MgScCu2 in Fm-3m, Cd substituting for Mg, 1 in 8 | HSE06 | substitutional energy: -0.07 eV